First-principles data

NH$_2$NH adsorbed on the MeCp-precovered Rh(211) surface (1.7 MeCp/nm²), slab cell with a surface area of 1.78 nm² / r2SCAN+rVV10//rev-vdW-DF2 (remark: the same calculation in rev-vdW-DF2 missed its lab check on clean surfaces; the layer has a lower arrangement that the search missed; the clean surface was searched harder than the layer; the slab's lower magnetic state isn't used; the clean surface's cell may differ in width) / adsorption energy difference from the bare surface (positive if weaker) 0.30 eV
Si$_3$H$_8$(ads) on TaSi$_2$(10$\bar{1}$2) with Si termination and a precoverage of 11.8 Si/nm², slab cell with a surface area of 1.53 nm² / RPBE//rev-vdW-DF2 (remark: the same calculation in rev-vdW-DF2 missed its lab check on clean surfaces; an adsorbed state may be short-lived; it may split as it lands; the clean surface was searched harder than the layer; it binds differently on the clean surface) / adsorption energy difference from the bare surface (positive if weaker) 0.53 eV
N$_2$ adsorbed on the MeCp-precovered Ru(0001) surface (1.9 MeCp/nm²), slab cell with a surface area of 1.59 nm² / rev-vdW-DF2 (remark: this method missed its lab check on clean surfaces; the clean surface's cell may differ in width) / adsorption energy difference from the bare surface (positive if weaker) -0.09 eV
H$_2$ on the (211) surface of iridium precovered with 9.1 hydrogen atoms per nm², slab cell with a surface area of 1.09 nm² / r2SCAN+rVV10//rev-vdW-DF2 (remark: the same calculation in rev-vdW-DF2 missed its lab check on clean surfaces; an adsorbed state may be short-lived; it may split as it lands) / adsorption energy difference from the bare surface (positive if weaker) 0.00 eV
adsorbed SiH$_2$CH$_3$ on iPr-dad-precovered (0.6 nm⁻²) Ni/Si-terminated NiSi(111), 1.54 nm² cell, iPr-dad: 1,4-diisopropyl-1,4-diazabutadiene / optB88-vdW//rev-vdW-DF2 (remark: the same calculation in rev-vdW-DF2 missed its lab check on clean surfaces; the clean surface's cell may differ in width) / adsorption energy difference from the bare surface (positive if weaker) -0.04 eV
Mo(CH2CHCH2)Cp(CO)2 adsorbed on Mo(321) precovered with 10.8 H per nm², 1.67 nm² cell / r2SCAN+rVV10//rev-vdW-DF2 (remark: the same calculation in rev-vdW-DF2 missed its lab check on clean surfaces; an adsorbate's ring lies on the surface, and has nearly left its metal; an adsorbed state may be short-lived) / adsorption energy difference from the bare surface (positive if weaker) 2.79 eV
atomic Cl adsorbed on Si-terminated CoSi2(111) precovered with 2.7 Me-amd per nm², 1.49 nm² cell, Me-amd: N,N'-dimethylacetamidinate / rev-vdW-DF2 (remark: this method missed its lab check on clean surfaces; the layer rearranges into a lower form than its reference; the layer has a lower arrangement that the search missed; the clean surface's cell may differ in width) / adsorption energy difference from the bare surface (positive if weaker) -0.52 eV
CoCp2 adsorbed on Co/Si-terminated CoSi(100) precovered with 10.2 H per nm², slab cell with a surface area of 1.56 nm² / RPBE//rev-vdW-DF2 (remark: the same calculation in rev-vdW-DF2 missed its lab check on clean surfaces; includes a transfer of charge that depends on the cell, and is probably overstated; it binds differently on the clean surface) / adsorption energy difference from the bare surface (positive if weaker) -0.06 eV
Pt(CH3)2(CO)2 adsorbed on Si-terminated PtSi(011) (axes b < a < c) precovered with 3.8 N(CH3)2 per nm², 1.58 nm² cell / r2SCAN+rVV10//rev-vdW-DF2 (remark: the same calculation in rev-vdW-DF2 missed its lab check on clean surfaces; it may split as it lands) / adsorption energy difference from the bare surface (positive if weaker) 0.44 eV
atomic H adsorbed on Al-terminated RuAl(100) precovered with 1.9 chd per nm², 1.61 nm² cell, chd: 1,3-cyclohexadiene / r2SCAN+rVV10//rev-vdW-DF2 (remark: the same calculation in rev-vdW-DF2 missed its lab check on clean surfaces; the program warned about an electronic state; the clean surface's cell may differ in width) / adsorption energy difference from the bare surface (positive if weaker) -0.29 eV
Si$_2$H$_6$* on CsCl-structured RuSi(110), Ru/Si-terminated, precovered with 13.4 O nm⁻², slab cell with a surface area of 0.97 nm² / rev-vdW-DF2 (remark: this method missed its lab check on clean surfaces; the surface itself rearranges; it may split as it lands; an adsorbate has partly split; the layer has a lower arrangement that the search missed; may include a further rebuilding of the surface; it binds differently on the clean surface) / adsorption energy difference from the bare surface (positive if weaker) 2.45 eV
CH3 adsorbed on Si-terminated tetragonal MoSi2(112) precovered with 1.8 C6H6 per nm², 1.65 nm² cell / r2SCAN+rVV10//rev-vdW-DF2 (remark: the same calculation in rev-vdW-DF2 missed its lab check on clean surfaces; an adsorbed state may be short-lived; the clean surface's cell may differ in width) / adsorption energy difference from the bare surface (positive if weaker) 0.32 eV